Calculated properties

F6 Mg1 O2 V2 [C2] / r²SCAN+U / electron mass (along b): 2.3 m_e / electron mass (at 5° from c): 14 m_e
ZnAs<sub>2</sub> (zinc arsenide) [P2<sub>1</sub>/c] / r²SCAN / electron mass (at 8° from c): 0.10 m_e / electron mass (at 8° from the normal to the bc plane): 0.23 m_e / electron mass (along b): 0.29 m_e [measured: electron mass 0.35 m_e (monoclinic)]
TlBiMg<sub>2</sub>O<sub>6</sub> (thallium bismuth magnesium oxide) [R3] / r²SCAN / electron mass (in the ab plane): 0.31 m_e / electron mass (along c): 0.34 m_e
N2 S2 Sn1 [C2/m] / r²SCAN+rVV10 / electron mass (along a): 0.36 m_e / electron mass (along b): 0.43 m_e
BaSrMgP<sub>2</sub> (barium strontium magnesium phosphide) [Cmc2<sub>1</sub>] / r²SCAN+rVV10 / electron mass (along a): 0.29 m_e / electron mass (along b): 0.89 m_e / electron mass (along c): 1.1 m_e
C14H13BrN2OS [P-1] / r²SCAN+rVV10 / electron mass (at 5° from [111]): 8.8 m_e / electron mass (at 8° from b): 22 m_e
C21H24O11 [P1] / r²SCAN+rVV10 / electron mass (at 2° from a): 20 m_e
KTiI<sub>3</sub> (potassium titanium iodide) [P1] / r²SCAN+U+rVV10 / electron mass (along a): 19 m_e
Bi3 Br4 La1 O4 [Amm2] / r²SCAN+rVV10 / electron mass (along b): 0.28 m_e / electron mass (along a): 0.28 m_e / electron mass (along c): 0.52 m_e
Sr<sub>2</sub>SnS<sub>3</sub> (strontium tin sulfide) [C2/c] / r²SCAN+rVV10 / electron mass (along b): 0.16 m_e / electron mass (at 7° from [10−1]): 1.0 m_e / electron mass (at 20° from [101]): 2.0 m_e
ErCo(CN)<sub>6</sub>·4H<sub>2</sub>O [Cmcm] / r²SCAN+rVV10 / electron mass (along c): 18 m_e / electron mass (along b): 22 m_e / electron mass (along a): 35 m_e
Cs<sub>3</sub>CdCl<sub>5</sub> (cesium cadmium chloride) [I4/mcm] / r²SCAN+rVV10 / electron mass (in the ab plane): 0.59 m_e / electron mass (along c): 0.53 m_e
Ag2 In2 Se1 Te3 [C2] / r²SCAN+rVV10 / electron mass (at 2° from a): 0.067 m_e / electron mass (at 2° from the normal to the ab plane): 0.077 m_e / electron mass (along b): 0.081 m_e
Na<sub>3</sub>Y<sub>3</sub>TcO<sub>8</sub> (sodium yttrium technetium oxide) [R-3m] / r²SCAN / electron mass (in the ab plane): 3.7 m_e / electron mass (along c): 9.6 m_e
La<sub>2</sub>(HPO<sub>3</sub>)<sub>3</sub>·H<sub>2</sub>O [C2/c] / r²SCAN / electron mass (at 2° from c): 36 m_e
Rb<sub>3</sub>Y<sub>3</sub>PtO<sub>8</sub> (rubidium yttrium platinum oxide) [R-3m] / r²SCAN / electron mass (in the ab plane): 0.82 m_e / electron mass (along c): 1.8 m_e
As1 Ge1 Rb1 [R3m] / r²SCAN+rVV10 / electron mass (in the ab plane): 0.13 m_e / electron mass (along c): 0.14 m_e
C<sub>16</sub>H<sub>14</sub>CoN<sub>8</sub> [P2<sub>1</sub>/c] / r²SCAN+rVV10 / electron mass (along c): 2.4 m_e / electron mass (along b): 6.7 m_e / electron mass (normal to the bc plane): 21 m_e
CsSmMgCl6 [P312] / r²SCAN+rVV10 / electron mass (in the ab plane): 2.7 m_e / electron mass (along c): 8.8 m_e
C<sub>8</sub>H<sub>10</sub>N<sub>2</sub>O<sub>2</sub> [P2<sub>1</sub>] / r²SCAN+rVV10 / electron mass (along a): 3.0 m_e / electron mass (along b): 18 m_e
Mg<sub>3</sub>Sb<sub>2</sub> (magnesium antimonide) [R-3c] / r²SCAN+rVV10 / electron mass (in the ab plane): 0.39 m_e / electron mass (along c): 0.36 m_e
Ba1 F1 O2 [Cm] / r²SCAN / electron mass (at 10° from a): 1.5 m_e / electron mass (along b): 6.0 m_e / electron mass (at 10° from the normal to the ab plane): 10 m_e
LiAgMoCl<sub>6</sub> (lithium silver molybdenum chloride) [P-31c] / r²SCAN+U / electron mass (in the ab plane): 3.6 m_e / electron mass (along c): 2.5 m_e
Li4Mn3Sb(PO4)4 [P1] / r²SCAN+U / electron mass (at 17° from a): 7.1 m_e / electron mass (at 17° from b): 9.2 m_e
Al<sub>2</sub>Sn<sub>2</sub>Se<sub>5</sub> (aluminum tin selenide) [C2/m] / r²SCAN+rVV10 / electron mass (at 9° from a): 0.31 m_e / electron mass (along b): 0.36 m_e / electron mass (at 9° from the normal to the ab plane): 0.77 m_e
Be(NO<sub>3</sub>)<sub>2</sub>·4H<sub>2</sub>O [I-42d] / r²SCAN+rVV10 / electron mass (in the ab plane): 20 m_e / electron mass (along c): 6.9 m_e
Ca₂LaRuO₆ [P1̄] / r²SCAN / electron mass (at 10° from [11−1]): 1.1 m_e / electron mass (at 10° from [111]): 1.5 m_e
Tl<sub>6</sub>SnCl<sub>8</sub> (thallium tin chloride) [R-3] / r²SCAN+rVV10 / electron mass (in the ab plane): 1.6 m_e / electron mass (along c): 0.79 m_e
NaPdSnO<sub>4</sub> (sodium palladium tin oxide) [Imma] / r²SCAN / electron mass (along a): 1.2 m_e / electron mass (along c): 1.3 m_e / electron mass (along b): 1.6 m_e
RbSrYCl<sub>6</sub> (rubidium strontium yttrium chloride) [P-31c] / r²SCAN+rVV10 / electron mass (in the ab plane): 4.8 m_e / electron mass (along c): 22 m_e
Cs<sub>2</sub>RbTiCl<sub>6</sub> (cesium rubidium titanium chloride) [C2/m] / r²SCAN+U+rVV10 / electron mass (at 4° from [10−1]): 3.6 m_e / electron mass (at 22° from [101]): 5.4 m_e / electron mass (along b): 19 m_e
O1 P2 Sr4 [Cmce] / r²SCAN+rVV10 / electron mass (along a): 0.27 m_e / electron mass (along c): 0.27 m_e / electron mass (along b): 1.0 m_e